Calculated properties

## gaseous Y(OEt)3⁺, doublet, cation of: triethoxoyttrium
ωB97X-D3(BJ) results
center-to-ligand d<sub>min</sub>(Y–O): 1.965 Å
longest Y(center)–O(ligand) distance: 2.332 Å
smallest ∠(O–Y–O): 103 °
maximum bond angle θ(O-Y-O): 116 °